formula; system; functional; remark; Cu 2p3/2 BE (vs. EF, one-point calibration to experiment) [eV]; EB(Cu 2p3/2) − EB(substrate Cu 2p3/2) [eV]
clean Cu(110) surface; "surface Cu atom (bonded to 7 Cu, and to Si of the adsorbate; level with the adsorbate-free surface's top heavy atom) beside the adsorbed product of the step SiH4 → SiH3* + H*, at a coverage of 0.93/nm²"; RPBE ΔSCF on r²SCAN+rVV10 geometries; "its lab check passed, but had no case like this; the product may have lower forms"; 932.59; -0.22